First-principles data

* La2NiZn (Fm-3m): r2SCAN N(E) within ~0.2 eV of EF 0.763 states/eV per atom, Fermi-surface average of vF 4.335 10⁵ m/s, isotropically averaged Drude plasma energy 4.886 eV, direction-averaged ρλ 11.43 10⁻¹⁶ Ω m²
* α-PbO (P4/nmm), +3% biaxial strain in the (110) plane, other dimensions held: rVV10 (remark: without LO-TO splitting) highest optical phonon frequency at Γ 380 cm-1
* ScZnGaO4 (Imma): BEEF-vdW mean atomic volume 12 Å³/atom
* TaVMo2 (C2/m): BEEF-vdW N(E) within ~0.2 eV of EF 0.884 states/eV per atom, Fermi-surface average of vF 5.054 10⁵ m/s
* Li2Te (lithium telluride) (P6_3/mmc): r2SCAN calculated band gap Eg 2.5 eV
* CsRbK2Au2Sb2 (Pm), -1% biaxial strain in the (001) plane: r2SCAN (remark: doubtful) average electronic part of the relative permittivity 6.584, orientationally averaged refractive index in the long-wavelength limit 2.566
* TiMoTaSe6 (P3m1): r2SCAN+rVV10 mean atomic volume 21 Å³/atom
* ordered Cu2SnSTe0.5Se1.5 (P1): HSE06 hole effective mass mh* harmonically averaged over directions 0.285 m_0, formation energy referenced to the Cmc21 phases of Cu2SnSSe2 and Cu2SnSTe2 5.430 meV atom⁻¹
* ordered AlAs0.5Sb0.5 (R3m): HSE06 calculated band gap Eg 1.1 eV
* RbO2Cl (Cmcm): HSE06 calculated Eg (direct) 4.747 eV
* Ag2ZrCl6 (R-3), (0001) in-plane biaxial strain of +2%: r2SCAN+D3(BJ) lowest q = 0 optical phonon frequency ν_opt (minus sign if imaginary) 28.43 cm-1
* Ag2AuTlTiTe4 (P-42m): PBEsol (remark: doubtful) average electronic part of the relative permittivity 9.936, orientationally averaged refractive index in the long-wavelength limit 3.152